Calculated properties

compound; symmetry; case; theory; remark; result; experimental value
HfTaNb; P3m1; -; MS1; -; near-Fermi-level density of states (DOS, window half-width ≈ 0.4 eV) 1.240 states/eV per atom; -
CsTl2NbTe4; I-42m; (001) surface, 9.0 Å film; hybrid DFT (HSE06); -; valence band maximum below the vacuum level 5.76 eV; -
Ti6C2N; P42/mnm; -; DFT (r2SCAN); -; cell volume per atom 12.8 Å³/atom; -
(100)-oriented ordered In0.8Al0.2P0.8Sb0.2 surface; Imm2; film thickness 8.4 Å; N12; -; valence band maximum below the vacuum level 4.43 eV; -
La2Pt4AlGe3; P-4m2; neutral La-site vacancy, supercell size: 30 atoms, reference: pure elements; DFT (PBEsol); -; energy of formation 4.46 eV; -
monoclinic InVO4; C2/m; Hf substituting for In (site 2 of 2), 1 in 4; DFT (r2SCAN); -; "unit-cell edge length a 10.29 Å; lattice constant b 9.441 Å; c 7.064 Å; average bond length at the dopant site (6 nearest neighbors) 2.098 Å; change in cell volume per atom -0.275 %"; -
YbNi2As2; Fmmm; -; DFT (r2SCAN); -; "unit-cell edge length a 5.662 Å; lattice constant b 5.664 Å; c 9.908 Å; volumetric mass density 9.203 g/cm3; mean nearest-neighbour distance 2.488 Å; average nearest-neighbor distance around As (CN = 5) 2.378 Å"; -
(100)-oriented La2AgGa2 surface; P4/mbm; film thickness 14.2 Å; DFT (PBEsol); -; vacuum work function 3.12 eV; -
Ru2FeAl; R-3m; Au substituting for Ru, 1 in 16; MS-B86bl; doubtful: it includes the strain energy of another functional's geometry; energy of substitution 0.43 eV; -
(100)-oriented Nb2In5 surface; P4/mbm; film thickness 10.0 Å; DFT (r2SCAN); -; calculated bandgap energy 0.00 eV; -
Ag2GaSnSe4; I-4; Li-on-Ag substitution (site 1 of 2), 1 of 10 replaced; DFT (r2SCAN); -; energy of substitution -2.01 eV; -
ZnTe (zinc telluride); P-3m1; neutral Te-site vacancy, 36-atom simulation cell; DD-r2SCANH; -; "calculated maximum bandgap in the neighbourhood of the Fermi energy 2.200 eV; calculated HOMO-LUMO energy gap ΔEHL 2.200 eV"; undoped ZnTe (zincblende, F-43m): band gap 2.3 eV
ordered Hg0.5Zn0.5Te; C222; neutral Te-site vacancy (site 2 of 2), 24-atom simulation cell; hybrid DFT (HSE06); -; "calculated maximum bandgap in the neighbourhood of the Fermi energy 1.287 eV; calculated HOMO-LUMO energy gap ΔEHL 1.287 eV"; -
TiHf2NbC4; R3m; neutral C-site vacancy (next to 6 Hf), 32-atom simulation cell; DFT (r2SCAN); -; "average displacement of first-nearest-neighbor atoms away from the defect site 0.071 Å; maximum host-atom displacement 0.080 Å"; -
Co2CuAl2; I4/mmm; -; MACE-MPA-0 (machine-learned potential); doubtful: it relaxed to a cell whose proportions differ from the given one's by over 8%; lowest zone-center optical phonon frequency (negative if imaginary) 132.5 cm-1; -
MgAu8Al2; P-1; neutral antisite Mg on the Al sublattice, 33-atom simulation cell; DFT (PBEsol); -; near-Fermi-level density of states (DOS, window half-width ≈ 0.4 eV) 0.248 states/eV per atom; -